Formula & Symmetry & Method & g(E$_F$) [per eV per atom] \\
\hline
Au1 Pd3 Sn1 & Cmcm & DFT-r2SCAN & 0.35 \\
La2 Rh2 Sn1 & Immm & DFT-r2SCAN & 0.82 \\